DFT results

Crystal & Symmetry & System & Theory & Remark & Lattice strain Δd/d_0 of the (001) planes [%] \\
\hline
MgCl2 & P42/mnm & +2% biaxial strain in the (001) plane & DFT-PBE & - & -1.375 \\
Pd2TeSe3 & Pc & -3% biaxial strain in the (001) plane & rev-vdW-DF2 & - & 6.216 \\
ReMoO6 & P4/nmm & -1.5% biaxial strain in the (001) plane & DFT (r2SCAN) & - & 1.297 \\
CuNi3Zn4 & I4/mmm & -0.8% biaxial strain in the (001) plane & DFT (r2SCAN) & - & 1.232 \\
RhCuAl2 & P4mm & +2% biaxial strain in the (001) plane & DFT-PBE & doubtful & -1.459 \\
TiCoAgAl & P4mm & -3.6% biaxial strain in the (001) plane & DFT-PBEsol & - & 5.562 \\
BaAg2GeS4 & I-42m & +3% biaxial strain in the (001) plane & DFT-PBEsol & - & -3.934 \\
Pt3Cu2Hg3 & P4mm & -1% biaxial strain in the (001) plane & DFT-PBEsol & - & 1.598 \\
NaMgAs & P4/nmm & -2.25% biaxial strain in the (001) plane & DFT-PBEsol & - & 1.301 \\
tetragonal EuTiO3 & - & +1.2% biaxial strain in the (001) plane & DFT (LDA) & - & -0.824 \\
CrWVO6 & P-421m & +2.4% biaxial strain in the (001) plane & DFT-PBEsol & - & -1.907 \\
tetragonal BaFe2As2 & I4/mmm & -0.5% biaxial strain in the (001) plane & DFT-PBE & doubtful & 0.642 \\
K2NaMnF6 & I4/mmm & -1.2% biaxial strain in the (001) plane & DFT-PBE & - & 0.740 \\
CuAlSiSe4 & I-4 & +1.5% biaxial strain in the (001) plane & DFT-PBE & - & -1.426 \\
tetragonal Mo5Si3 & I4/mcm & +1% biaxial strain in the (001) plane & DFT-PBE & - & -0.702 \\
Cs3CoBr5 & I4/mcm & +2% biaxial strain in the (001) plane & DFT-PBE & - & -1.928 \\